Computed values

compound; theory; remark; result
non-crystalline Ta₀.₇Te₀.₃O₂.₃₅; r2SCAN with HSE06's shift; a learned potential made the glass; "calculated Tauc gap 4.26 eV; n (λ = 633 nm) 2.115"
non-crystalline hafnium aluminum lanthanum oxynitride (Al/(Hf+Al+La) = 0.18, La/(Hf+Al+La) = 0.08, N/(N+O) = 0.25); r2SCAN with HSE06's shift; a learned potential made the glass; "calculated Tauc gap 3.96 eV; n (λ = 633 nm) 2.196"
amorphous Ge26Se57S17; r2SCAN with HSE06's shift; "a learned potential made the glass; this method failed a lab check: Tauc gap, between like materials"; calculated Tauc gap 1.77 eV
non-crystalline silicon calcium oxynitride (Ca/(Si+Ca) = 0.33, N/(N+O) = 0.18); r2SCAN with HSE06's shift; a learned potential made the glass; "calculated Tauc gap 5.68 eV; n (λ = 633 nm) 1.678"
amorphous Si84Na16 oxide; r2SCAN with HSE06's shift; a learned potential made the glass; "calculated Tauc gap 6.92 eV; n (λ = 633 nm) 1.458"
non-crystalline Zr₀.₇₂Ta₀.₂₁Lu₀.₀₇O₂.₀₇; r2SCAN with HSE06's shift; a learned potential made the glass; "calculated Tauc gap 5.00 eV; n (λ = 633 nm) 2.154"
non-crystalline In₀.₅₂Zn₀.₂₅Ga₀.₁₃W₀.₁O₁.₅₂₅; r2SCAN with HSE06's shift; a learned potential made the glass; "calculated Tauc gap 2.84 eV; n (λ = 633 nm) 2.086"
amorphous Ge45Sb20S35; r2SCAN with HSE06's shift; "a learned potential made the glass; this method failed a lab check: Tauc gap, between like materials"; calculated Tauc gap 0.651 eV
non-crystalline As₀.₂Sb₀.₃₅Se₀.₄₅; r2SCAN with HSE06's shift; "a learned potential made the glass; this method failed a lab check: Tauc gap, between like materials"; calculated Tauc gap 1.16 eV
amorphous Sb48As10Te27Se15; r2SCAN with HSE06's shift; "a learned potential made the glass; this method failed a lab check: Tauc gap, between like materials"; calculated Tauc gap 0.580 eV
non-crystalline Ta₀.₆₆Hf₀.₁₃Si₀.₁₂Zr₀.₀₉O₂.₃₃; r2SCAN with HSE06's shift; a learned potential made the glass; "calculated Tauc gap 4.78 eV; n (λ = 633 nm) 2.053"
non-crystalline Ti₀.₉₁Al₀.₀₉O₁.₉₆; r2SCAN with HSE06's shift; a learned potential made the glass; "calculated Tauc gap 3.97 eV; n (λ = 633 nm) 2.413"
non-crystalline Hf₀.₅Si₀.₃₉Al₀.₁₁O₁.₉₄₅; r2SCAN with HSE06's shift; a learned potential made the glass; "calculated Tauc gap 5.99 eV; n (λ = 633 nm) 1.809"
non-crystalline Al₀.₃₇Si₀.₃₇Mg₀.₂₆O₁.₅₅₅; r2SCAN with HSE06's shift; a learned potential made the glass; "calculated Tauc gap 5.94 eV; n (λ = 633 nm) 1.607"
non-crystalline silicon aluminum oxynitride (Al/(Si+Al) = 0.14, N/(N+O) = 0.45); r2SCAN with HSE06's shift; a learned potential made the glass; "calculated Tauc gap 5.29 eV; n (λ = 633 nm) 1.727"
non-crystalline Si₀.₁₃Te₀.₈₇; r2SCAN with HSE06's shift; "a learned potential made the glass; this method failed a lab check: Tauc gap, between like materials"; calculated Tauc gap 0.679 eV